Crystal, Symmetry, Method, Computed electronic band gap [eV], observed
Li4Mg5Zn16Se21Cl4, "I-4m2, #119", hybrid DFT (HSE06), 2.70, -
CaHg2Cd2O4(OH)Cl, "C2/m, #12", HSE06+D3, 3.27, -
ZnMoS4, "I-4, #82", hybrid DFT (HSE06), 1.02, -
H4Si3O4, "P21, #4", hybrid DFT (HSE06), 7.30, -
Ga2O3, Cmc21, hybrid DFT (HSE06), 4.32, Ga2O3 (C2/m): band gap = 4.8 eV (approximate)
InGeSe, "R-3m, #166", hybrid DFT (HSE06), 0.69, -
Zr7SiAs6, R-3, DFT (r2SCAN), 0.00, -
Rh3Te8, "R-3, #148", r²SCAN+rVV10, 0.00, -